First-principles data

RPBE on rescaled r2SCAN geometries run on TaC (Fm-3m), Ar trapped at a vacancy of Ta (remark: not checked against measurements; the small cell strains the interstitial, raising its energy) finished: log10 of the vacancy concentration per host atom required to trap 50% of the Ar at 100 °C = -80.5, log10 of the vacancy concentration per host atom required to trap 50% of the Ar at 400 °C = -44.0, log10 of the vacancy concentration per host atom required to trap 50% of the Ar at 800 °C = -27.1
RPBE on rescaled r2SCAN geometries run on Ru (P63/mmc), Ar trapped at a vacancy (remark: not checked against measurements; the small cell strains the interstitial, raising its energy) finished: log10 of the vacancy concentration per host atom required to trap 50% of the Ar at 100 °C = -106.1, log10 of the vacancy concentration per host atom required to trap 50% of the Ar at 400 °C = -59.3, log10 of the vacancy concentration per host atom required to trap 50% of the Ar at 800 °C = -37.6